the gas-phase silylation NbBr5 + SiHCl3 → Nb(SiCl3)Br4 + HBr; ωB97X-D3(BJ); Nb-Br distance (reacting bond in the first reactant) 2.45 Å; Nb-Br Mayer bond order (reacting bond in the first reactant) 1.16; Hirshfeld charge on the Nb in the first reactant 0.61 e; H-Si distance (reacting bond in the second reactant) 1.47 Å; H-Si Mayer bond order (reacting bond in the second reactant) 0.94